{"formula": "OH-terminated α-quartz SiO2(0001) (geminal silanols, 9.7 OH/nm²)", "case": "etch step (*O)2SiF2 + HCl(g) + H2O(g) → (*O)SiClF2 + *OH + H2O(g) (HCl breaking the Si-O back bond, with H2O as the proton's relay), in-plane cell area of 1.44 nm²", "xc": "rev-vdW-DF2//r²SCAN+rVV10", "remark": "r2SCAN+rVV10 missed its lab check on barriers; a better way to the gas may need less; a higher saddle may lie on the way; a lower adsorbed state, with the proton already passed, may exist; the saddle covers only a later part of the step", "overall energy barrier (largest increase from any state to a subsequent one, including desorption) [eV]": 1.73}
{"formula": "a 4-atom Mo cluster on bare TaC(100)", "case": "lowest form found, unreacted with the surface", "xc": "GGA-PBEsol", "remark": "the same calculation in r2SCAN+rVV10 missed its lab check", "energy per atom to break the cluster up completely into isolated adatoms on the surface [eV]": 1.84, "dissociation energy for loss of one atom as an isolated adatom [eV]": 3.21, "formation energy per atom with respect to bulk metal [eV]": 1.30, "energy released per atom on forming the adsorbed cluster from free gas-phase atoms (positive if exothermic) [eV]": 5.82, "fragmentation energy, N → 2 + 2 atoms, both fragments adsorbed [eV]": 2.79}
{"formula": "Cl-covered Si(001)-2×1", "case": "reaction C (second layer) + Si (top layer) → C (top layer) + Si (second layer) (direct exchange between the top two layers; the two bonded atoms swap places directly, with no adatom or vacancy to help), 2.36 nm² cell", "xc": "transition-state theory on HSE06-D3(BJ)//r²SCAN+rVV10", "remark": "not checked against measurements", "log10 of the rate constant in s⁻¹ at 400 °C": -10.6, "log10 of the rate constant in s⁻¹ at 600 °C": -5.1, "log10 of the rate constant in s⁻¹ at 800 °C": -1.6, "log10 of the rate constant in s⁻¹ at 1000 °C": 0.8}
{"formula": "tetragonal dimolybdenum nitride (Mo2N)", "sg": "I4_1/amd, tetragonal", "case": "free-standing 0.79 nm thick (001) film, 12 monolayers", "xc": "RPBE on rescaled r²SCAN geometries", "remark": "this method missed its lab check on elements' work functions", "Φ [eV]": 3.59}